First-principles data

Ba2RuO6 [No. 225] by r2SCAN -> crystal density 5.78 g cm⁻³, energy above the convex hull of competing phases 127 meV per atom, cohesive energy per atom 4.85 eV atom⁻¹
Y2MgSiO6 [No. 36] by r2SCAN+U -> crystal density 4.24 g cm⁻³
Zn2OSe [No. 33] by r2SCAN+rVV10 -> crystal density 5.77 g cm⁻³, energy above the convex hull of competing phases 74 meV per atom, cohesive energy per atom 3.40 eV atom⁻¹
LaMgTiN3 [No. 63] by r2SCAN -> crystal density 5.48 g cm⁻³, energy above the convex hull of competing phases 364 meV per atom, cohesive energy per atom 5.30 eV atom⁻¹
MnFeAl2 [No. 225], treated as non-magnetic by r2SCAN -> crystal density 5.81 g cm⁻³, cohesive energy per atom 3.70 eV atom⁻¹, total density of states (TDOS) at E_F 1.688 per eV per atom
Cu5O4F [Cmmm] by r2SCAN -> crystal density 5.65 g cm⁻³, energy above the convex hull of competing phases 85 meV per atom, cohesive energy per atom 3.98 eV atom⁻¹, total density of states (TDOS) at E_F 0.10 per eV per atom
Ba3Y2P4 [No. 15] by r2SCAN -> crystal density 4.50 g cm⁻³, energy above the convex hull of competing phases 56 meV per atom, cohesive energy per atom 4.57 eV atom⁻¹
Na2SnOsO6 [No. 146] by r2SCAN -> crystal density 5.78 g cm⁻³, energy above the convex hull of competing phases 52 meV per atom, cohesive energy per atom 4.64 eV atom⁻¹
Mo4RhB4 [No. 38] by r2SCAN -> crystal density 9.10 g cm⁻³, energy above the convex hull of competing phases 21 meV per atom, cohesive energy per atom 6.33 eV atom⁻¹, total density of states (TDOS) at E_F 0.46 per eV per atom
Ba2Nb5O9 [No. 123] by r2SCAN -> crystal density 6.86 g cm⁻³, energy above the convex hull of competing phases -11 meV per atom, cohesive energy per atom 6.68 eV atom⁻¹, total density of states (TDOS) at E_F 0.14 per eV per atom
NbCo3P2 [No. 40] by r2SCAN+rVV10 -> crystal density 7.88 g cm⁻³, energy above the convex hull of competing phases -4 meV per atom, cohesive energy per atom 5.51 eV atom⁻¹, total density of states (TDOS) at E_F 0.24 per eV per atom
V2AgAl [Pmma] by r2SCAN -> crystal density 6.52 g cm⁻³, cohesive energy per atom 4.14 eV atom⁻¹, total density of states (TDOS) at E_F 0.24 per eV per atom
TiSbCO5 [No. 12] by r2SCAN+U+rVV10 -> crystal density 4.05 g cm⁻³, energy above the convex hull of competing phases 74 meV per atom
LiLa3Rh8 [No. 160] by r2SCAN -> crystal density 9.55 g cm⁻³, energy above the convex hull of competing phases 15 meV per atom, cohesive energy per atom 5.31 eV atom⁻¹, total density of states (TDOS) at E_F 0.70 per eV per atom
LaIn3O6 [No. 164] by r2SCAN -> crystal density 6.57 g cm⁻³, energy above the convex hull of competing phases 173 meV per atom, cohesive energy per atom 4.97 eV atom⁻¹
CuAgBi [No. 2], treated as non-magnetic by r2SCAN+rVV10 -> crystal density 9.87 g cm⁻³, cohesive energy per atom 3.25 eV atom⁻¹, total density of states (TDOS) at E_F 0.25 per eV per atom
PtGa2 [I41/acd] by PBEsol -> crystal density 11.07 g cm⁻³, energy above the convex hull of competing phases 50 meV per atom, total density of states (TDOS) at E_F 0.36 per eV per atom
NiZrWN4 [No. 63] by r2SCAN -> crystal density 7.34 g cm⁻³, cohesive energy per atom 6.00 eV atom⁻¹
FeSnAs [No. 69] by r2SCAN+rVV10 -> crystal density 7.84 g cm⁻³, energy above the convex hull of competing phases 242 meV per atom, cohesive energy per atom 3.66 eV atom⁻¹, total density of states (TDOS) at E_F 0.22 per eV per atom
Ga2RuO5 [No. 7] by r2SCAN -> crystal density 6.68 g cm⁻³, energy above the convex hull of competing phases 39 meV per atom, cohesive energy per atom 4.99 eV atom⁻¹
La3O4 [No. 194] by r2SCAN -> crystal density 6.15 g cm⁻³, energy above the convex hull of competing phases 30 meV per atom, cohesive energy per atom 6.79 eV atom⁻¹
MgSn2P2 [P-3m1] by r2SCAN+rVV10 -> crystal density 4.83 g cm⁻³, cohesive energy per atom 3.43 eV atom⁻¹, total density of states (TDOS) at E_F 0.19 per eV per atom
RuIrSn6 [No. 85] by PBEsol -> crystal density 9.47 g cm⁻³, total density of states (TDOS) at E_F 0.38 per eV per atom
Mg4InPSe4 [P3m1] by r2SCAN+rVV10 -> crystal density 3.58 g cm⁻³, energy above the convex hull of competing phases 25 meV per atom, cohesive energy per atom 3.65 eV atom⁻¹, total density of states (TDOS) at E_F 0.02 per eV per atom
AlZrMoS5 [No. 44] by r2SCAN+rVV10 -> crystal density 3.93 g cm⁻³, energy above the convex hull of competing phases 29 meV per atom, cohesive energy per atom 5.22 eV atom⁻¹, total density of states (TDOS) at E_F 0.10 per eV per atom
BiNbO4 [No. 13] by r2SCAN+rVV10 -> crystal density 7.75 g cm⁻³, cohesive energy per atom 5.80 eV atom⁻¹; vs measured: BiNbO4 (phase not stated): density = 7.297 g/cm³ (from XRD lattice parameters)
MgAu2S2 [No. 2] by r2SCAN+rVV10 -> crystal density 7.41 g cm⁻³, energy above the convex hull of competing phases 50 meV per atom, cohesive energy per atom 3.78 eV atom⁻¹
NiTiMoO6 [P-31c] by r2SCAN+U -> crystal density 5.38 g cm⁻³, energy above the convex hull of competing phases 90 meV per atom
AgInAsO5 [No. 139] by r2SCAN+rVV10 -> crystal density 6.33 g cm⁻³, energy above the convex hull of competing phases 305 meV per atom, cohesive energy per atom 3.88 eV atom⁻¹, total density of states (TDOS) at E_F 0.37 per eV per atom
HfNbFe3Rh [P4mm] by r2SCAN -> crystal density 10.25 g cm⁻³, energy above the convex hull of competing phases 152 meV per atom, cohesive energy per atom 5.55 eV atom⁻¹, total density of states (TDOS) at E_F 0.87 per eV per atom
Ba2Sr2Mn2TaSbO11F [I41] by r2SCAN -> crystal density 6.59 g cm⁻³, energy above the convex hull of competing phases 41 meV per atom, cohesive energy per atom 5.64 eV atom⁻¹
Ti4Cu8Al3Sn [No. 221] by r2SCAN -> crystal density 6.77 g cm⁻³, energy above the convex hull of competing phases 28 meV per atom, cohesive energy per atom 4.27 eV atom⁻¹, total density of states (TDOS) at E_F 0.49 per eV per atom